{"compound": "CuSr₂O₃", "space_group": "Immm", "system": "uniaxial strain ∥ [001]: -1%", "method": "r2SCAN+rVV10", "density of states within about 0.2 eV of the Fermi energy [states/eV per atom]": 0.112, "E(ε) − E(0) [meV per atom]": 0.885, "applied uniaxial stress (σ > 0 for tension) [GPa]": -2.034}
{"compound": "LaTiAs", "space_group": "P4/nmm", "method": "optB88-vdW", "density of states within about 0.2 eV of the Fermi energy [states/eV per atom]": 0.990}
{"compound": "HfS", "space_group": "P6₃/mmc", "method": "HSE06", "density of states within about 0.2 eV of the Fermi energy [states/eV per atom]": 0.276, "mean Fermi velocity ⟨vF⟩ [10⁵ m/s]": 5.131}
{"compound": "Ga₃NAs₂", "space_group": "P3m1", "method": "LDA", "density of states within about 0.2 eV of the Fermi energy [states/eV per atom]": 0.095}
{"compound": "AlPtSr₂", "space_group": "R3m", "system": "uniaxial strain ∥ [11-20]: -1%", "method": "r2SCAN", "density of states within about 0.2 eV of the Fermi energy [states/eV per atom]": 0.766, "mean Fermi velocity ⟨vF⟩ [10⁵ m/s]": 4.512, "E(ε) − E(0) [meV per atom]": 0.267, "applied uniaxial stress (σ > 0 for tension) [GPa]": -0.159}
{"compound": "NiB", "space_group": "Cmcm", "system": "shear strain of +1.5% between the [010] and [100] directions", "method": "SCAN", "density of states within about 0.2 eV of the Fermi energy [states/eV per atom]": 0.272, "mean Fermi velocity ⟨vF⟩ [10⁵ m/s]": 4.819}
{"compound": "Sn₄Ni", "space_group": "I4/mmm", "system": "(001) biaxial strain, ε∥ = +2.4%, ε⊥ = 0", "method": "HSE06", "density of states within about 0.2 eV of the Fermi energy [states/eV per atom]": 0.432, "E(ε) − E(0) [meV per atom]": 13.65, "average in-plane stress (tensile positive) [GPa]": 3.598}
{"compound": "CrNb₆", "space_group": "C2/m", "system": "+1% strain along the [100] axis, no transverse cell relaxation", "method": "PBEsol", "density of states within about 0.2 eV of the Fermi energy [states/eV per atom]": 1.279, "E(ε) − E(0) [meV per atom]": 1.349, "applied uniaxial stress (σ > 0 for tension) [GPa]": 2.445}
{"compound": "Y2PdAg", "space_group": "P4/mmm", "method": "r2SCAN+SOC", "density of states within about 0.2 eV of the Fermi energy [states/eV per atom]": 0.721}
{"compound": "CuAgTa₂", "space_group": "P4mm", "method": "rVV10", "density of states within about 0.2 eV of the Fermi energy [states/eV per atom]": 0.883, "mean Fermi velocity ⟨vF⟩ [10⁵ m/s]": 3.663}
{"compound": "PdIn2", "space_group": "Fm-3m", "method": "r2SCAN", "density of states within about 0.2 eV of the Fermi energy [states/eV per atom]": 0.359, "mean Fermi velocity ⟨vF⟩ [10⁵ m/s]": 12.27, "isotropically averaged Drude plasma energy [eV]": 8.190, "bulk resistivity × MFP, directional mean [10⁻¹⁶ Ω m²]": 9.208}
{"compound": "CoPd7", "space_group": "Fm-3m", "method": "AM05", "remark": "doubtful", "density of states within about 0.2 eV of the Fermi energy [states/eV per atom]": 2.353}